Computed values

Q: What does r2SCAN give for Ta4C2SbP (space group P-6m2)?
A: The average volume of tantalum atoms by Bader partitioning is 12.7 Å³, the average volume of carbon atoms by Bader partitioning is 11.8 Å³, the average volume of antimony atoms by Bader partitioning is 24.0 Å³ and the average volume of phosphorus atoms by Bader partitioning is 18.4 Å³.

Task: estimate the r2SCAN result for HfNiPtAl (space group F-43m).
Answer: density of electronic states at εF 0.58 per eV per atom

Task: estimate the r2SCAN result for La6SnO12 (space group P-1).
Answer: K0 128 GPa

Task: estimate the r2SCAN result for Na8TiAs4 (space group Fd-3m).
Answer: bandgap pressure coefficient αP 37.4 meV/GPa, computed band gap volume deformation potential -1.03 eV, computed change in the smallest direct energy gap per unit volumetric strain -3.37 eV and incompressibility K 27.5 GPa